Crystal	Space group	Case	Method	Remark	⁵¹V isotropic HFCC [MHz]	⁵¹V anisotropic hyperfine coupling constant b (A∥ = A_iso + 2b) [MHz]
anatase titania	I4₁/amd	vanadium-for-Ti substitution, charge +2, spin 1/2, about C1 symmetry, nucleus: V with 6 O at 1.69 to 2.09 Å, part of the defect, 2.09 Å from the atom with the most spin	r²SCAN on HSE06 geometries	transition-metal guests' couplings missed their lab check; a lower, rearranged state exists	-16.2	1.46